DFT results

* one Hf atom on a free-standing GaS monolayer missing one S atom from its upper face: HSE06+rVV10 on r2SCAN+rVV10 geometries (remark: not checked against measurements; assumes that the spin changes freely; leaving the opening costs more; a lower state that displaces an atom of the sheet isn't counted) energy barrier for passing through the monolayer from its lowest-energy site 2.84 eV
* single Sr atom on freestanding pristine monolayer 1H-MoS₂: r2SCAN+rVV10 (remark: not checked against measurements; assumes that the spin changes freely) energy barrier for passing through the monolayer from its lowest-energy site 7.88 eV
* lone N atom on free-standing graphene with a 90°-rotated C-C bond (Stone-Wales defect): rev-vdW-DF2 on r2SCAN+rVV10 geometries (remark: r2SCAN+rVV10 missed the one such barrier measured; bonds of the sheet break open; only between two bound sites, not for getting free; leaving the opening costs more; partly strain, at r2SCAN+rVV10's lattice constant) barrier to pass through the sheet from its deepest site 1.99 eV
* Cr adatom on freestanding pristine 1H-WSe₂ monolayer, biaxially stretched by 6%: RPBE on r2SCAN+rVV10 geometries (remark: not checked against measurements; the top is a crossing of two electronic states) energy barrier for passing through the monolayer from its lowest-energy site 1.38 eV
* one Ga atom on free-standing pristine monolayer 1H-WSe2: HSE06+rVV10 on r2SCAN+rVV10 geometries (remark: not checked against measurements) energy barrier for passing through the monolayer from its lowest-energy site 3.45 eV
* one Sc atom on free-standing monolayer 1T-PtS2 with two S vacancies, one in each face and as close as they can be: RPBE on r2SCAN+rVV10 geometries (remark: not checked against measurements; the empty opening is metastable; leaving the opening costs more; a lower state that displaces an atom of the sheet isn't counted) energy barrier for passing through the monolayer from its lowest-energy site 0.88 eV
* single Ru atom on S-deficient freestanding monolayer 1T-SnS₂, one S atom removed from the top surface: RPBE on r2SCAN+rVV10 geometries (remark: not checked against measurements; a lower state that displaces an atom of the sheet isn't counted) energy barrier for passing through the monolayer from its lowest-energy site 2.35 eV
* one Y atom on free-standing monolayer 1H-MoSe2 with two neighbouring empty Se columns: HSE06+rVV10 on r2SCAN+rVV10 geometries (remark: not checked against measurements; the highest hop lies on one face, not in the crossing; leaving the opening costs more) energy barrier for passing through the monolayer from its lowest-energy site 0.94 eV